G0W0@ωB97X-D3(BJ)//ωB97X-D3(BJ) gives gaseous Si(allyl)Cl3 (name: (allyl)trichlorosilane) an E_B of occupied level 1 (numbered from the HOMO, degenerate levels grouped) of 10.0 eV, an E_B of occupied level 2 (numbered from the HOMO, degenerate levels grouped) of 11.8 eV, an E_B of occupied level 3 (numbered from the HOMO, degenerate levels grouped) of 12.1 eV, an E_B of occupied level 4 (numbered from the HOMO, degenerate levels grouped) of 12.8 eV, an E_B of occupied level 5 (numbered from the HOMO, degenerate levels grouped) of 13.2 eV and an E_B of occupied level 6 (numbered from the HOMO, degenerate levels grouped) of 13.8 eV.

G0W0@ωB97X-D3(BJ)//ωB97X-D3(BJ) gives gaseous BCl2(NHtBu) (name: (tert-butylamino)dichloroborane) an E_B of occupied level 1 (numbered from the HOMO, degenerate levels grouped) of 10.1 eV, an E_B of occupied level 2 (numbered from the HOMO, degenerate levels grouped) of 11.3 eV, an E_B of occupied level 3 (numbered from the HOMO, degenerate levels grouped) of 11.7 eV, an E_B of occupied level 4 (numbered from the HOMO, degenerate levels grouped) of 11.8 eV, an E_B of occupied level 5 (numbered from the HOMO, degenerate levels grouped) of 12.5 eV and an E_B of occupied level 6 (numbered from the HOMO, degenerate levels grouped) of 13.2 eV.

G0W0@ωB97X-D3(BJ)//ωB97X-D3(BJ) gives gaseous CrCp(NH2) (name: amido(cyclopentadienyl)chromium) (remark: not checked against measurements) an E_B of occupied level 1 (numbered from the HOMO, degenerate levels grouped) of 7.1 eV, an E_B of occupied level 2 (numbered from the HOMO, degenerate levels grouped) of 7.9 eV, an E_B of occupied level 3 (numbered from the HOMO, degenerate levels grouped) of 8.7 eV, an E_B of occupied level 4 (numbered from the HOMO, degenerate levels grouped) of 8.9 eV, an E_B of occupied level 5 (numbered from the HOMO, degenerate levels grouped) of 8.9 eV and an E_B of occupied level 6 (numbered from the HOMO, degenerate levels grouped) of 9.3 eV.

G0W0@ωB97X-D3(BJ)//ωB97X-D3(BJ) gives gaseous InCl(NH3) (name: amminechloroindium) an E_B of occupied level 1 (numbered from the HOMO, degenerate levels grouped) of 8.7 eV.

G0W0@ωB97X-D3(BJ)//ωB97X-D3(BJ) predicts that gaseous Te2 (name: ditellurium) (remark: not checked against measurements) has an E_B of occupied level 1 (numbered from the HOMO, degenerate levels grouped) of 8.1 eV, an E_B of occupied level 2 (numbered from the HOMO, degenerate levels grouped) of 9.1 eV, an E_B of occupied level 3 (numbered from the HOMO, degenerate levels grouped) of 10.4 eV, an E_B of occupied level 4 (numbered from the HOMO, degenerate levels grouped) of 10.5 eV, an E_B of occupied level 5 (numbered from the HOMO, degenerate levels grouped) of 11.0 eV and an E_B of occupied level 6 (numbered from the HOMO, degenerate levels grouped) of 16.4 eV.

G0W0@ωB97X-D3(BJ)//ωB97X-D3(BJ) predicts that gaseous SiH2(nBu) (name: butyldihydridosilicon) (remark: not checked against measurements) has an E_B of occupied level 1 (numbered from the HOMO, degenerate levels grouped) of 8.1 eV, an E_B of occupied level 2 (numbered from the HOMO, degenerate levels grouped) of 11.1 eV, an E_B of occupied level 3 (numbered from the HOMO, degenerate levels grouped) of 11.8 eV, an E_B of occupied level 4 (numbered from the HOMO, degenerate levels grouped) of 12.0 eV, an E_B of occupied level 5 (numbered from the HOMO, degenerate levels grouped) of 12.4 eV and an E_B of occupied level 6 (numbered from the HOMO, degenerate levels grouped) of 12.5 eV.

G0W0@ωB97X-D3(BJ)//ωB97X-D3(BJ) gives gaseous TaO(OH) (name: hydroxooxotantalum) (remark: not checked against measurements; spin-contaminated) an E_B of occupied level 1 (numbered from the HOMO, degenerate levels grouped) of 7.7 eV, an E_B of occupied level 2 (numbered from the HOMO, degenerate levels grouped) of 12.2 eV, an E_B of occupied level 3 (numbered from the HOMO, degenerate levels grouped) of 12.3 eV, an E_B of occupied level 4 (numbered from the HOMO, degenerate levels grouped) of 12.5 eV, an E_B of occupied level 5 (numbered from the HOMO, degenerate levels grouped) of 13.4 eV and an E_B of occupied level 6 (numbered from the HOMO, degenerate levels grouped) of 13.9 eV.

G0W0@ωB97X-D3(BJ)//ωB97X-D3(BJ) predicts that gaseous SnO (name: tin monoxide) has an E_B of occupied level 1 (numbered from the HOMO, degenerate levels grouped) of 10.0 eV.